## Pb2Si4C3Ge3 in Cm
r2SCAN meta-GGA results
mean distance from Pb to its 2 nearest neighbours: 2.396 Å

## PbSi₂CGe₂ in Cm
r2SCAN meta-GGA results
mean distance from Pb to its 2 nearest neighbours: 2.463 Å